## PbSe2 (space group I4/mcm, no. 140)
r²SCAN+rVV10 results
density ρ: 7.56 g/cm^3
energy above the lowest-energy combination of other phases: 30 meV per atom
cohesive energy per atom: 3.25 eV/atom
DOS at the Fermi level: 0.01 per eV per atom

## Cu(SCN)2 (space group P-1, no. 2)
r²SCAN+rVV10 results
compression modulus: 23 GPa